Calculated properties

crystal, space group, theory, result, experimental value
Ga8AuSb, "C2, monoclinic", DFT-PBE, density of states within about 0.4 eV of the Fermi level 0.407 states/eV per atom, -
2H-AlP, -, DFT-PBE, static dielectric constant 10.5, "AlP (cubic, F-43m): static permittivity 9.6"